DFT results

## cubic BAs [F-43m], silicon in an interstitial position (Si_i), neutral charge state
r2SCAN + T-matrix and Boltzmann transport results
remark: this method missed its lab check; its structure depends on the supercell's size
critical defect density nc for a 10% loss of lattice thermal conductivity (LTC) at 300 K: 3.4e+17 cm⁻³
critical defect density nc for a 50% loss of lattice thermal conductivity (LTC) at 300 K: 3.4e+18 cm⁻³

## diamond cubic Si [Fd-3m], substitutional strontium dopant (SrSi), charge state +1, 1 unpaired electron, off-center Sr, free-carrier scattering neglected
HSE06 (partly with r2SCAN force constants) + T-matrix and Boltzmann transport results
remark: the same calculation in r2SCAN missed its lab check on dopants that give free carriers; leaves out scattering by the defect's spin or reorientation; rough, as its spin state depends on the k-points; rough, as an atom is too loosely held to be harmonic
critical defect density nc for a 10% loss of lattice thermal conductivity (LTC) at 300 K: 1.3e+18 cm⁻³
critical defect density nc for a 50% loss of lattice thermal conductivity (LTC) at 300 K: 2.4e+19 cm⁻³

## wurtzite GaN, sodium in an interstitial position (Na_i), charge state +1, free-carrier scattering neglected, directionally averaged
PBEsol (partly with r2SCAN force constants) + T-matrix and Boltzmann transport results
remark: the same calculation in r2SCAN missed its lab check on dopants that give free carriers; the defect's scattering is probably a little low
critical defect density nc for a 10% loss of lattice thermal conductivity (LTC) at 300 K: 8.8e+18 cm⁻³
critical defect density nc for a 50% loss of lattice thermal conductivity (LTC) at 300 K: 2e+20 cm⁻³

## zinc-blende GaAs [F-43m], platinum in an interstitial position (Pt_i), neutral charge state
HSE06 (partly with r2SCAN force constants) + T-matrix and Boltzmann transport results
remark: the same calculation in r2SCAN missed its lab check; rough, as an atom is too loosely held to be harmonic
critical defect density nc for a 10% loss of lattice thermal conductivity (LTC) at 300 K: 3.1e+18 cm⁻³
critical defect density nc for a 50% loss of lattice thermal conductivity (LTC) at 300 K: 5.5e+19 cm⁻³

## wurtzite InN [P63mc], carbon incorporated on the nitrogen sublattice (CN), neutral spin-1/2 center, direction-averaged
r2SCAN + T-matrix and Boltzmann transport results
remark: this method missed its lab check; leaves out scattering by the defect's spin or reorientation; rough, as its electronic state depends on the k-points; sensitive to a small gap between the defect's levels
critical defect density nc for a 10% loss of lattice thermal conductivity (LTC) at 300 K: 7.3e+18 cm⁻³
critical defect density nc for a 50% loss of lattice thermal conductivity (LTC) at 300 K: 9e+19 cm⁻³

## 2H-AlN, ruthenium incorporated on the aluminum sublattice (RuAl), q = -2, S = 3/2, without phonon–carrier scattering, orientational average
r2SCAN + T-matrix and Boltzmann transport results
remark: this method missed its lab check on dopants that give free carriers; the defect's scattering is probably a little low; leaves out scattering by the defect's spin or reorientation
critical defect density nc for a 10% loss of lattice thermal conductivity (LTC) at 300 K: 2.2e+18 cm⁻³
critical defect density nc for a 50% loss of lattice thermal conductivity (LTC) at 300 K: 3.4e+19 cm⁻³

## zinc-blende GeSi [F-43m], O on Ge's site, ordered model, charge -1, 1 unpaired electron, O relaxed off the site, like an interstitial beside a vacancy, no free-carrier scattering
HSE06 (partly with r2SCAN force constants) + T-matrix and Boltzmann transport results
remark: the same calculation in r2SCAN missed its lab check on dopants that give free carriers; leaves out scattering by the defect's spin or reorientation; from a small supercell, whose images affect the defect strongly; the real, disordered material conducts heat much less well
critical defect density nc for a 10% loss of lattice thermal conductivity (LTC) at 300 K: 1.4e+18 cm⁻³
critical defect density nc for a 50% loss of lattice thermal conductivity (LTC) at 300 K: 2.1e+19 cm⁻³

## β-Ga2O3 [C2/m], interstitial As, charge +5, no free-carrier scattering, averaged over directions
r2SCAN + T-matrix and Boltzmann transport results
remark: this method missed its lab check on dopants that give free carriers; the defect's scattering is probably a little low
critical defect density nc for a 10% loss of lattice thermal conductivity (LTC) at 300 K: 1.2e+19 cm⁻³
critical defect density nc for a 50% loss of lattice thermal conductivity (LTC) at 300 K: 2.1e+20 cm⁻³

## wurtzite ZnO, gold incorporated on the zinc sublattice (AuZn), orientational average, Au in an off-center position, net defect charge +1, free-carrier scattering omitted
PBEsol (partly with r2SCAN force constants) + T-matrix and Boltzmann transport results
remark: the same calculation in r2SCAN missed its lab check on dopants that give free carriers; the defect's scattering is probably a little low; sensitive to a small gap between the defect's levels
critical defect density nc for a 10% loss of lattice thermal conductivity (LTC) at 300 K: 7.1e+18 cm⁻³
critical defect density nc for a 50% loss of lattice thermal conductivity (LTC) at 300 K: 1.3e+20 cm⁻³

## zinc-blende ZnTe, antimony incorporated on the tellurium sublattice (SbTe), -1 charge state, excluding phonon scattering by free carriers
HSE06 (partly with r2SCAN force constants) + T-matrix and Boltzmann transport results
remark: the same calculation in r2SCAN missed its lab check on dopants that give free carriers; the defect's scattering is probably a little low; the change in the bonds probably reaches beyond the atoms calculated
critical defect density nc for a 10% loss of lattice thermal conductivity (LTC) at 300 K: 2.3e+20 cm⁻³

## beta-Si3N4, phosphorus incorporated on the silicon sublattice (PSi), defect charge -3, off-center P resembling an interstitial next to a vacancy, scattering by free carriers excluded, mean over crystal directions
PBEsol (partly with r2SCAN force constants) + T-matrix and Boltzmann transport results
remark: the same calculation in r2SCAN missed its lab check on dopants that give free carriers; the defect's scattering is probably a little low; may not be converged in the phonon mesh; this method makes the pure crystal's conductivity far too high; a defect's relative effect may be much too large
critical defect density nc for a 10% loss of lattice thermal conductivity (LTC) at 300 K: 3.9e+18 cm⁻³
critical defect density nc for a 50% loss of lattice thermal conductivity (LTC) at 300 K: 5.8e+19 cm⁻³

## ZnInGaO4 [R3m], phosphorus incorporated on the zinc sublattice (PZn), ordered approximant, +3 charged defect, excl. free-carrier scattering, directional avg.
PBEsol (partly with r2SCAN force constants) + T-matrix and Boltzmann transport results
remark: the same calculation in r2SCAN missed its lab check on dopants that give free carriers; the defect's scattering is probably a little low; the real, disordered material conducts heat much less well
critical defect density nc for a 50% loss of lattice thermal conductivity (LTC) at 300 K: 4e+20 cm⁻³